Simulation summary

Within vdW-DF-cx, a substitutional Ga impurity at the Sc site (GaSc) in ScGeBiTe₄ (R3m) (1 in every 4 substituted) is found to have a calculated largest gap near EF of 0.332 eV and a calculated E_gap (HOMO-LUMO) of 0.332 eV.
GeSb₂Se₂Te₂ (R3m) was studied in HSE06@PBE, where its calculated largest gap near EF equals 0.589 eV and its calculated E_gap (HOMO-LUMO) equals 0.589 eV.
Sb substituting for Si (site 1 of 4) in SnSi4C5 (P3m1) (1 in 16) was studied in PBE+D3, where its calculated largest gap near EF equals 0.442 eV and its calculated E_gap (HOMO-LUMO) equals 0.000 eV.
Within PBE0@PBE, a substitutional Cd impurity at the Ga site (CdGa) in a sheet of GaS (1 in every 18 substituted) is found to have a calculated largest gap near EF of 2.289 eV, a calculated E_gap (HOMO-LUMO) of 1.547 eV, a total spin moment per cell of 1 μ_B and a maximum spin magnetic moment on a single atom of 0.122 μ_B.
A neutral Sn self-interstitial (Snᵢ) in ordered Sn₀.₅Ge₀.₅S₀.₅Se₀.₅ (R3m) (28-atom supercell) was studied in HSE06, where its calculated largest gap near EF equals 0.236 eV and its calculated E_gap (HOMO-LUMO) equals 0.236 eV.
Cu₃BiSe₂O₈Cl francisite was studied in HSEsol (remark: doubtful), where its calculated largest gap near EF equals 2.985 eV.
Within r2SCAN, neutral antisite Al on the P sublattice (AlP) in AlGaNP (R3m) (28-atom supercell) is found to have a calculated largest gap near EF of 0.625 eV and a calculated E_gap (HOMO-LUMO) of 0.625 eV.
A neutral O self-interstitial (Oᵢ) in NaLiO (P6₃/mmc) (24-atom supercell) was studied in PBE, where its calculated largest gap near EF equals 3.332 eV and its calculated E_gap (HOMO-LUMO) equals 3.332 eV.